Computed values

crystal  case  functional  remark  BE(Hf 4f7/2) relative to E_vac of the surface prior to adsorption (single-line experimental calibration) [eV]
Si(100)-(2×1), with one OH and one H on each dimer, and every OH on the same side of the row  Hf atom (in a molecule with no bond to the surface; bonded to 3 N and 5 C) of intact adsorbed HfCp(NMe2)3, coverage 0.85 per nm²  r2SCAN ΔSCF on r2SCAN+rVV10 geometries  its lab check passed, but had no case like this; the surface is metastable, as it has a lower form; its calibration, in a metal, may not carry over; less sure for a transition metal in a compound  20.50
bare monoclinic HfO2(-111)  surface Hf atom (bonded to 6 O, and to F of the adsorbate; 1.2 Å below the adsorbate-free surface's top heavy atom) beside intact adsorbed hexafluorobutadiene, coverage 0.76 per nm²  r2SCAN ΔSCF on r2SCAN+rVV10 geometries  its lab check passed, but had no case like this; its calibration, in a metal, may not carry over; at best metastable, as a reacted form is lower; less sure for a transition metal in a compound  21.88
bare InAs(110)  Hf atom (in Cl3Hf; bonded to 3 Cl, and to As of the surface) of the adsorbed product of the step HfCl4 → HfCl3* + Cl*, coverage 0.64 per nm²  HSE06 ΔSCF on r2SCAN+rVV10 geometries  its lab check passed, but had no case like this; its calibration, in a metal, may not carry over; the product may have lower forms; less sure, as electrons probably drifted into a level that the hole pulls down; less sure for a transition metal in a compound  21.93
clean β-Si3N4(0001) surface  Hf atom (in C11H22HfN3; bonded to 3 N and 5 C, and to N of the surface) of reacted HfCp(NMe2)3 (split into C11H22HfN3 (on N and Si) and H (on N)), 0.67 nm⁻² coverage  HSE06 ΔSCF on r2SCAN+rVV10 geometries  its lab check passed, but had no case like this; the surface is metastable, as it has a lower form; its calibration, in a metal, may not carry over; other products may be lower; less sure for a transition metal in a compound  22.09